Computed values

formula, symmetry, functional, energy offset between the first and second valence bands [eV]
Rb2KScI6, Fm-3m, r2SCAN+rVV10, 0.00
ordered MgTe₀.₇₅S₀.₂₅, No. 25, r2SCAN+rVV10, 0.24
La3YN4, Pm-3m, r2SCAN meta-GGA, 0.00
C₁₄H₈Cl₂N₂O₄, No. 2, r2SCAN+rVV10, 0.03
K3Tl3SnBr8, R-3m, r2SCAN+rVV10, 0.37
Sn₃BaO₄, No. 190, r2SCAN meta-GGA, 0.00
Sn₂PbBr₆, No. 166, r2SCAN+rVV10, 0.14
Rb₄H₂S, No. 141, r2SCAN+rVV10, 0.00
C₂₀H₁₈N₄, No. 2, r2SCAN+rVV10, 1.17
CeTeO5, C2/c, r2SCAN meta-GGA, 0.28
CaPbTi2O6, Amm2, r2SCAN meta-GGA, 0.69
AlInBa₂Se₅, No. 36, r2SCAN+rVV10, 0.00
PtK₂S₁₅, No. 9, r2SCAN+rVV10, 0.00
C9H9N5O, P-1, r2SCAN+rVV10, 0.01
Ho2HfS5, Pnma, r2SCAN meta-GGA, 0.10
SrLaSbTe, R3m, r2SCAN+rVV10, 0.00
KY3F10, Fm-3m, r2SCAN meta-GGA, 0.00
C₁₈H₈Cl₄O₂, No. 15, r2SCAN+rVV10, 0.00
ordered Cs₂Rb₀.₅Na₀.₅Sb, No. 187, r2SCAN+rVV10, 0.16
TlLiNa₂F₆, No. 14, r2SCAN meta-GGA, 0.00
SnNa₆Cl₈, No. 225, r2SCAN+rVV10, 2.01
HfLiKF₆, No. 163, r2SCAN meta-GGA, 0.00
RbF₃, No. 19, r2SCAN meta-GGA, 0.00
ReTeSCl₄, No. 82, r2SCAN+rVV10, 0.00